Calculated properties

gas-phase ligand exchange W((CH3)3CN)2(N(CH3)2)2 + SiH2Cl2 → W((CH3)3CN)2(N(CH3)2)Cl + SiH2ClN(CH3)2 by PW6B95-D3(BJ)//ωB97X-D3(BJ) (remark: not checked against measurements) => reaction enthalpy at 298 K -48.6 kJ/mol
bare TiN(100), one impact of a neutral 25 eV Xe atom, incident along the normal, aimed at a point 0.1 Å from the highest Ti atom, on a line that passes 0.10 Å from Ti 0.2 Å below the top and 0.10 Å from N 2.2 Å below the top, slab at 0 K, depths below the host's highest atom, negative above it by r²SCAN molecular dynamics (remark: one trajectory, not a mean) => distance from the projectile to its nearest atom (at 1.3 fs) 4.65 Å, distance from the projectile to its nearest atom (at 11.6 fs) 4.03 Å, distance from the projectile to its nearest atom (at 22.3 fs) 3.37 Å, distance from the projectile to its nearest atom (at 33 fs) 2.72 Å, distance from the projectile to its nearest atom (at 44.1 fs) 2.11 Å, distance from the projectile to its nearest atom (at 51.8 fs) 1.93 Å
regular silicon-silicon bond near the interface of Si4O5N2 on Si(001), 1.0 Å into the Si from interface 1, total charge 0, reaction: Si-Si + H2S → Si-SH + H-Si by r2SCAN (remark: one path at one site in one model; only H's modes are counted; not checked against measurements) => zero-point correction to the forward barrier (with hydrogen) -0.093 eV, zero-point correction to the forward barrier (with deuterium) -0.066 eV, zero-point correction to the reverse barrier (with hydrogen) -0.067 eV, zero-point correction to the reverse barrier (with deuterium) -0.047 eV, zero-point correction to the reaction energy (with hydrogen) -0.027 eV, zero-point correction to the reaction energy (with deuterium) -0.019 eV
amorphous phase of In-Ga-Zn-O with 10:1:1 cation stoichiometry, In atom (neighbours O at 2.14, 2.25, 2.25, 2.41 and 2.57 Å; H at 1.75 Å; nearest metal Zn at 3.06 Å; 1.75 Å from the defect) at an O vacancy holding one H (charge -1; as H on metal; the missing O was bonded to 4 In; nearest metals In at 2.0 Å, In at 2.5 Å, In at 2.5 Å, Ga at 2.7 Å and In at 3.2 Å) by r2SCAN (remark: such values missed their lab check, which had only other elements; a learned potential made the glass; it may ionize in a larger cell; metals trap two of the electrons, and in HSE06 such forms are almost never as stable as charge +1; includes a lasting rearrangement of the glass) => quadrupole coupling C_Q of ¹¹⁵In -437 MHz, field-gradient asymmetry η 0.29
H-terminated Si(110) (one H per surface Si atom), etch step (*Si)(*SiH)2Si• + XeF2(g) → (*Si)(*SiH)2SiF + XeF(g) (the dangling bond taking F from XeF2), A_cell = 1.25 nm² by RPBE//r²SCAN+rVV10 (remark: not checked against measurements; other bonds change too) => reaction energy (from the separated reactants to the separated products) -2.95 eV, reaction energy (from the separated reactants to the adsorbed products, before desorption) -5.42 eV, desorption energy of the gaseous product 2.47 eV
C at the Si site near the SiO2/polar 4H-SiC interfaces, model no. 3, 4.1 Å into the amorphous SiO2 from interface 1, the Si face, (0001), of 4H-SiC against SiO2, at a site bonded to 4 O, Fermi level at the VBM of 4H-SiC, against graphite and Si by HSE06 (remark: one site in one model; not checked against measurements) => formation energy (charge +1) 6.74 eV
hydroxylated w-ZnO(0001) with a bridging OH coverage of 5.6 nm⁻², surface O atom (bonded to H and Zn, and to B of the adsorbate; donating an H bond to O; 0.6 Å above the adsorbate-free surface's top heavy atom) beside intact adsorbed BF3, surface coverage 0.92 nm⁻² by r²SCAN ΔSCF on r²SCAN+rVV10 geometries (remark: its lab check passed, but had no case like this; the slab has an unscreened polarization field; a bond of the surface opens) => final-state (screening) part of the O 1s shift (relative to the substrate's own line) 1.64 eV
single Si adatom on the Hf(0001) surface by transition-state theory on r²SCAN+rVV10 with PBEsol's prefactor (remark: this method missed its lab check on barriers; the slab's magnetism may be an artefact) => rate per path of hopping in the easiest direction (25 °C) 8.4e+07 s⁻¹, rate per path of hopping in the easiest direction (100 °C) 7.5e+08 s⁻¹, rate per path of hopping in the easiest direction (250 °C) 9.3e+09 s⁻¹, rate per path of hopping in the easiest direction (400 °C) 3.7e+10 s⁻¹
amorphous phase of In-Ga-Zn-O with 3:1:2 cation stoichiometry, hydroxyl's O at interstitial H (charge -1; with two electrons trapped on metals) by HSE06 on r²SCAN geometries (remark: such values missed their lab check; a learned potential made the glass; most sites may ionize in a larger cell; some sites aren't minima in HSE06; some sites include a lasting rearrangement of the glass; most sites are probably less stable than at charge +1) => size of the quadrupole coupling C_Q of ¹⁷O (mean over 28 sites) 5.71 MHz, size of the quadrupole coupling C_Q of ¹⁷O (lowest of 28 sites) 2.92 MHz, size of the quadrupole coupling C_Q of ¹⁷O (highest of 28 sites) 7.88 MHz, scatter (1σ) of the size of the quadrupole coupling C_Q of ¹⁷O (over 28 sites) 1.02 MHz, size of the quadrupole coupling C_Q of ¹⁷O (mean over the 8 sites where it's bonded to 2 In and 1 Zn) 5.73 MHz, size of the quadrupole coupling C_Q of ¹⁷O (mean over the 5 sites where it's bonded to 1 In and 1 Ga) 6.84 MHz
MgAl2O4 spinel, substitutional antimony impurity at the aluminum site by r2SCAN => distance from the Sb atom to its nearest neighbour, O (charge +2) 1.96 Å, displacement of the Sb atom from the lattice site (charge +2) 0.00 Å, distance from the Sb atom to its nearest neighbour, O (charge -2) 2.24 Å, displacement of the Sb atom from the lattice site (charge -2) 0.01 Å, distance from the Sb atom to its nearest neighbour, O (charge -3) 2.35 Å, displacement of the Sb atom from the lattice site (charge -3) 0.06 Å
t-phase HfO2 (space group P42/nmc) with 6.25 cation% Sn, coherent with the (001) plane of the polar phase at 0% biaxial strain, in its own most stable orientation, one SQS supercell (Hf30Sn2O64) by r²SCAN+rVV10 (remark: the tetragonal cell is distorted, and is tetragonal only on average) => mean Bader charge of Sn 2.61 e, mean Bader charge of Hf 2.74 e, mean Bader charge of O -1.36 e
solid Fe(tBu-dad)2, molecular solid, orthorhombic Pnma, 4 formula units per unit cell by rev-vdW-DF2 (remark: this method missed its lab check on differences between like compounds; this functional's sublimation energies depend on the pseudopotentials) => static sublimation energy (no vibrations) 127.4 kJ/mol, sublimation enthalpy at 298 K (estimated as the static energy minus 2RT) 122.5 kJ/mol, energy to separate the crystal into unrelaxed molecules 129.2 kJ/mol, energy change of a free molecule on relaxing from its shape in the crystal -1.8 kJ/mol
4H-SiC [P6_3mc, No. 186], substitutional molybdenum impurity at the silicon site, 4H polytype, charge +1, spin 1/2, on the quasi-cubic site of Si, about Cs symmetry, nucleus: C with 3 Si at 1.89 to 1.91 Å and 1 Mo at 2.01 Å, 2.01 Å from the atom with the most spin by PBEsol on HSE06 geometries (remark: a mean over unlike nuclei or directions) => isotropic ¹³C hyperfine coupling a -11.9 MHz, axial ¹³C hyperfine coupling b (A∥ = a + 2b) 1.89 MHz, net spin on the atom (in its Voronoi cell) 0.027 electrons
R3m phase of InGaZnO4 with scandium impurities occupying 6.25% of the gallium lattice sites (7.7×10²⁰ per cm³), crystal with separate Ga and Zn layers, neutral dopants in a periodic supercell, undoped r2SCAN lattice parameters, without SOC by r2SCAN (remark: not checked against measurements) => computed band gap of the undoped host 1.746 eV, computed gap between the doped cell's filled and empty bands (at the sampled k-points) 1.823 eV
Ga1 P1, substitutional niobium impurity at the gallium site, ground-state structure at each charge state q by HSE06 (remark: not checked against measurements) => isotropic principal value of the elastic dipole (positive if it expands the crystal) (charge 0) 4.1 eV
W(110) with 5.3×10¹⁴ Cl/cm² on its terrace, etch step *WOCl2 + *Cl → WOCl3(g) (the W is an adatom, and takes Cl from the terrace), 1.13 nm² slab cell by r²SCAN+rVV10 (remark: not checked against measurements) => reaction energy (to the adsorbed products, before desorption) 0.10 eV
monoclinic Ga1 In1 O4 Zn1 [P2/m, No. 10], substitutional tungsten impurity at the indium site neighboring a zinc vacancy, Ga and Zn ordered in rows, charge 0, spin 1/2, on the In site with 6 O at a mean 2.19 Å, about C1 symmetry, nucleus: In with 6 O at 2.16 to 2.21 Å, 3.48 Å from the atom with the most spin by DD-PBE0 on HSE06 geometries (remark: sensitive to the k-mesh) => quadrupole coupling eQVzz/h of ¹¹⁵In 161 MHz, net spin on the atom (in its Voronoi cell) 0.004 electrons
formation of [Sb(C2H4NO2)(OH)5]⁻ and H2O from [Sb(OH)6]⁻ and C2H5NO2 in aqueous media, ligand, in any protonation state: glycinate by DLPNO-CCSD(T)/CBS//B3LYP-D4 plus ωB97M-V/SMD solvation with no outer waters (remark: not checked against measurements, and ωB97M-V/SMD's mean absolute error on binding constants is 9.3 log units) => log10 of the equilibrium constant at 25 °C -1.5
clean Cu(100), band of the antisymmetric Si-C stretch of CH3 bonded to Si (mixed with the rock of CH3 bonded to Si; 2 modes per cell) at the reacting site after the step SiMe3(NMe2) → SiMe3* + NMe2*, 1.0 nm² per periodic cell by rev-vdW-DF2 (remark: such values missed their lab check in r2SCAN+rVV10; the product may have lower forms) => harmonic wavenumber (intensity-weighted mean) 649 cm-1
hafnon (HfSiO4), substitutional lanthanum impurity at the hafnium site neighboring a substitutional lanthanum impurity at the hafnium site, charge 0, spin 1, about C1 symmetry, nucleus: O with 1 Si at 1.60 Å, 1 Hf at 2.11 Å and 1 La at 2.52 Å, 7.0 Å from the atom with the most spin by r²SCAN on HSE06 geometries (remark: the defect's images may have set the spin's place; in a test radical the isotropic part was over 25% off the all-electron value) => isotropic ¹⁷O hyperfine coupling a -8.48 MHz, axial ¹⁷O hyperfine coupling b (A∥ = a + 2b) -12.4 MHz
tetragonal (P42/nmc) HfO2:La with La at a cation-site fraction of 6.25% and compensating V_O at an O-site fraction of 1.56%, coherent with the (001) plane of the polar phase at 0% biaxial strain, in its own most stable orientation, one SQS supercell (Hf30La2O63) by r²SCAN+rVV10 (remark: the tetragonal cell is distorted, and is tetragonal only on average) => density 10.123 g/cm³, effective polar phonon frequency 254 cm-1
amorphous InGaZnO4 with an amorphous HfO2 overlayer, O atom (bonded to 1 H at 0.98 Å and 2 Hf at 2.09 to 2.31 Å; bonded to the added H; 4.1 Å into the amorphous HfO2 from the interface) at an O vacancy with added 2 H (charge +4; 5.3 Å into the amorphous HfO2 from the interface) in a stack by r²SCAN ΔSCF on HSE06 geometries (remark: atoms' shifts narrowly missed their lab check; one small model of the interface; includes a wider rearrangement of the stack; the passivant doesn't stay bonded at the defect) => core-level O 1s binding-energy shift (relative to the same atom without the defect) 2.28 eV
HfO2 on Ge(001), Ge atom (bonded to 1 F at 1.72 Å, 1 O at 1.85 Å and 2 Ge at 2.46 to 2.50 Å; bonded to the added F; 0.6 Å into the Ge from the interface) at a Ge dangling bond (backed by two Ge and one O) with added F (charge 0; 0.2 Å into the amorphous HfO2 from the interface) in a stack by r²SCAN ΔSCF on HSE06 geometries (remark: atoms' shifts narrowly missed their lab check; one small model of the interface) => core-level Ge 2p binding-energy shift (relative to the same atom without the defect) 0.58 eV
BAs [F-43m], Cd on B's site at the B core of the 30° Shockley partial, Burgers vector 1/6⟨112⟩, line along ⟨110⟩, glide plane (111), core structure: glide set, with its core atoms paired along the line, one defect per 13.5 Å of line by r2SCAN (remark: this method missed its lab check in Si; includes the potential of a charged line, which depends on the cell) => binding energy to the dislocation (positive if they attract, charge +1) 1.59 eV
(2×2) phase of fcc-site O on Ir(111) at 1/4 ML coverage, surface Ir atom (bonded to 9 Ir, and to C and Cr of the adsorbate; 1.2 Å below the adsorbate-free surface's top heavy atom) beside reacted Cr(CO)6 (split into C4CrO4 (on Ir), CO2 (with O from the slab, with no bond to the surface) and CO (on Ir)), surface coverage 0.98 nm⁻² by RPBE ΔSCF on r²SCAN+rVV10 geometries (remark: its lab check passed, but had no case like this; other products may be lower) => core-level Ir 4f7/2 binding energy (from the Fermi level, calibrated to one measured line) 60.74 eV, core-level Ir 4f7/2 binding-energy shift (relative to the substrate's own line) -0.07 eV
cubic Al3 Sc1 [Pm-3m, No. 221], isolated 3.07 nm thick (111) slab, slab of 13 atomic layers, ordered F adlayer (3.5 atoms/nm²) on the top surface by r2SCAN (remark: this method missed its lab check on elements' work functions) => work function (mean of the top and bottom faces) 4.38 eV
bilayer of GaSe-type Ga2SeTe (Se-Ga-Ga-Te from the bottom) on SnSe2 in AbC BccB stacking, registry given bottom first, anions in caps, strained to a shared lattice constant a by rev-vdW-DF2 with spin-orbit coupling (remark: not checked against measurements; rough, as the gap is nearly or fully closed) => valence band maximum relative to the vacuum above (at Γ) -4.802 eV, share of the valence band maximum on layer 1 from the bottom 0.00 %, share of the valence band maximum on layer 2 from the bottom 100 %, conduction band minimum relative to the vacuum above (at M) -4.894 eV, share of the conduction band minimum on layer 1 from the bottom 94 %, share of the conduction band minimum on layer 2 from the bottom 6 %
wurtzite AlN [P63mc], S on N's site, charge 0, spin 1/2, about Cs symmetry, nucleus: Al with 4 N at 1.90 to 1.93 Å, 2.66 Å from the atom with the most spin, mean of 2 alike by r²SCAN on HSE06 geometries (remark: the isotropic part lacks core polarization) => isotropic ²⁷Al hyperfine coupling a 13.3 MHz, axial ²⁷Al hyperfine coupling b (A∥ = a + 2b) 9.22 MHz
an N vacancy with added 2 H near the interface of Si3N4 on the polar faces of GaN, 1.4 Å into the amorphous Si3N4 from interface 2, the N face, (000-1), of GaN against Si3N4 by HISS (remark: one site in one model; shallow levels aren't counted; the passivant doesn't stay bonded at the defect) => stable charge with the Fermi level at the VBM of GaN 3 e, stable charge with the Fermi level at the CBM of GaN 1 e
Ir_Zr in ZrSi2(021) (Si-terminated, site depth 1.1 Å), in the c < a < b setting by BEEF-vdW on rescaled rev-vdW-DF2 geometries (remark: the same calculation in rev-vdW-DF2 missed its lab check on pure metals) => substitution energy (Ir taken from solid Ir, Zr returned to solid Zr) 1.09 eV, segregation energy (from the like site 4.6 Å deep, negative if this site is favored) -1.63 eV
bare Ge(100), with buckled dimers (p(2×2)), band of the symmetric C-H stretch of CH3 bonded to N (the lower in wavenumber of 2 such; one mode per cell) at the reacting site after the step Hf(NEtMe)4 → Hf(NEtMe)3* + NEtMe*, 1.3 nm² cell by PBEsol (remark: another conformer than in r2SCAN+rVV10; the product may have lower forms) => harmonic wavenumber 2865 cm-1
XeF2 on GaN(0001) terminated by a 3:1 mix of OH and H2O on the top Ga atoms, molecularly adsorbed at 0.95 per nm² by r²SCAN+rVV10 (remark: the slab has an unscreened polarization field; the surface is metastable, as it has a lower form; at best metastable, as a reacted form is lower in r2SCAN+rVV10) => net Bader charge on the adsorbate -0.02 e, vacuum level shift on adsorption 0.04 eV